r²SCAN+rVV10 predicts that a shorted capacitor of polar (Pca21) Hf0.5Zr0.5O2 (001) between W(110) electrodes (8 cation planes thick, ordered alloy, bcc W strained to fit the film, abrupt single-domain model, polarization counted from cubic fluorite, with 1 O added for each outermost cation at its top interface, polarized toward the top interface, at the interface that the polarization points away from) (remark: not checked against measurements) has an areal density of contacts from the film's Hf to the electrode's W of 15.1 per nm², a shortest length of contacts from the film's Hf to the electrode's W of 2.93 Å and a mean length of contacts from the film's Hf to the electrode's W of 3.51 Å.